Formula; Case; Functional; Intrinsic atomic orbital (IAO) charge of the B atom [e]; Mean intrinsic atomic orbital charge per acetate ligand [e]; IAO-derived charge of the aquo ligand [e]; OH ligand charge (IAO) [e]; IAO partial charge of the most positively charged hydrogen atom [e]
aqueous [B(C2H3O2)2(OH)(H2O)]; "tetrahedral, singlet, ligand bound by 2 carboxyl O; ligand, in any protonation state: acetate"; ωB97M-V/SMD//B3LYP-D4 with no outer waters; 0.93; -0.41; 0.27; -0.38; 0.455